Calculated properties

[r2SCAN-D4/SMD//B3LYP-D4] reaction of H3PO4 with Si(OH)3–OSi(OH)3 (model compound for SiO2) that cleaves the Si–O linkage in aqueous solution, explicit solvation by 3 further H2O, 1 mol dm⁻³ etchant, by an associative mechanism (remark: this method missed its lab check): Gibbs energy of the reactant complex relative to the separated reactants (25 °C) = -1.3 kJ/mol, Gibbs energy of the first intermediate relative to the separated reactants (adduct, 25 °C) = 49.0 kJ/mol, Gibbs energy of the second intermediate relative to the separated reactants (adduct, 25 °C) = 67.2 kJ/mol, Gibbs energy of the product complex relative to the separated reactants (25 °C) = 10.6 kJ/mol
[ωB97M-V/C-PCM//B3LYP-D4] the aqueous cleavage of the Si-O bond of Si(OH)F2-OSiH3 (a cluster model of SiO2) by water (helped by NH3), 3 further explicit waters, etchant at 1 mol/L, associative path (remark: this method missed its lab check): Gibbs energy of the reactant complex relative to the separated reactants (25 °C) = -1.2 kJ/mol, Gibbs energy of the first transition state relative to the separated reactants (Si-O forms and H transfer, 25 °C) = 34.5 kJ/mol, Gibbs energy of the intermediate relative to the separated reactants (adduct, 25 °C) = -16.2 kJ/mol, Gibbs energy of the second transition state relative to the separated reactants (Si-O breaks, 25 °C) = 42.4 kJ/mol, Gibbs energy of the product complex relative to the separated reactants (25 °C) = 12.1 kJ/mol